| Formula | Symmetry | Case | Method | Result |
|---|---|---|---|---|
| Ba2Au17 | R-3m | - | r2SCAN | real relative permittivity (n² − k²) at 633 nm -11; absorptive part ε2 of the complex permittivity for 633 nm light 12 |
| Ba₃InSe₄Br | #140 | - | r²SCAN+rVV10 | mh* (ab plane) 1.6 m_0; hole effective mass along the c axis 0.42 m_0 |
| Ca₃Cu₂Sn₃ | #63 | 119Sn nuclear gamma resonance (NGR) spectrum | r2SCAN | mean IS (vs. CaSnO₃ or SnO₂) 1.91 mm/s |
| C₈H₂Cu₂N₁₂O | #15 | - | r²SCAN+rVV10 shifted to the HSE06 gap | index of refraction along b at a wavelength of 589 nm 1.66; refractive index approximately perpendicular to (001) at a wavelength of 589 nm 1.81; RI at 589 nm (vibration direction 8° from a) 1.91 |
| Ta₂VMo₆ | #12 | - | r2SCAN | density of electronic states at εF 0.47 per eV per atom |
| LiTlHgF6 | P-31c | - | r2SCAN | electron density-of-states effective mass 0.49 m_0; Nc at room temperature 8.6e+18 cm⁻³; E_CB2 − E_CB1 1.44 eV; effective hole mass 2.4 m_0; density-of-states mass md* for holes 11 m_0; 300 K effective density of valence-band states NV 8.7e+20 cm⁻³ |
| K₈AlSb₄ | #227 | - | r²SCAN+rVV10 | on-site magnetic moment m_Sb 0.09 μ_B |
| CuScSnS₃ | #36 | - | r2SCAN | calculated minimum direct band gap 1.46 eV; calculated band gap in the presence of spin-orbit coupling 1.30 eV |
| PtSe₂F | #2 | - | r²SCAN+rVV10 | density-of-states mass md* for holes 1.4 m_0; 300 K effective density of valence-band states NV 4.1e+19 cm⁻³; energy separation between the two highest valence bands 0.33 eV |
| CaScGa2Al2 | P-3m1 | - | r2SCAN | mean Bader atomic volume of calcium 14.4 Å3; mean Bader atomic volume of scandium 12.4 Å3; mean Bader atomic volume of gallium 30.9 Å3; mean Bader atomic volume of aluminum 15.8 Å3 |
| TiCoPdAl | #216 | - | r2SCAN | optical absorption per unit volume of a small spherical particle in water between 400 and 700 nm 12 μm²/μm³; optical absorption per unit volume of a small spherical particle in water between 700 and 1350 nm 4.8 μm²/μm³ |
| CrTeI | #156 | - | r²SCAN+rVV10 | electron band mass 0.75 m_0 |
| C₂₂H₁₄O₃ | #2 | - | r²SCAN+rVV10 | occupation n_2p per C atom 2.8; carbon 2p band centre (filled states only, valence band top at zero) -4.52 eV; occupation n_1s per H atom 0.7; hydrogen 1s band centre (filled states only, valence band top at zero) -5.36 eV; occupation n_2p per O atom 4.5; oxygen 2p band centre (filled states only, valence band top at zero) -3.80 eV |
| Y₂PtSn₄ | #38 | - | r2SCAN | formation energy per atom -0.68 eV atom⁻¹ |
| Ti₃MnRh₂Ga₃ | #189 | - | r2SCAN | plasma frequency ωp 2.64 eV; Fermi-surface rms average of vF 2.66 ×10⁵ m/s; resistivity–mean free path product (ρλ) 21.9 ×10⁻¹⁶ Ω m²; lowest free-carrier plasma energy 2.37 eV; ħω_p (max) 3.10 eV; product of resistivity and electron mean free path along the most favourable axis 18.3 ×10⁻¹⁶ Ω m² |
| NaY₂AgS₄ | #74 | - | r²SCAN shifted to the HSE06 gap | refractive index n (λ → ∞) 2.36; electronic contribution to the dielectric constant 5.55; real refractive index (589 nm) 2.48; long-wavelength Δn 0.009; 589 nm birefringence 0.011; Abbe number 14 |